Calculated properties

When Al5 Ga1 N5 Sb1 [P3m1, no. 156] is calculated with hybrid DFT (HSE06), the density of states within about 0.4 eV of the Fermi level is 0.070 states/eV per atom.